Computed values

Within HSE06, a pyrite-type N<sub>2</sub>Si(110) slab (4.7 Å film) is found to have a surface energy γ of 4.91 J m-2.